First-principles data

compound, space group, theory, ordinary index n_o at 589 nm (E ⊥ c), n_c(589 nm)
RbEuMo2O8, P4/nnc, r²SCAN shifted to the HSE06 gap, 1.95, 1.98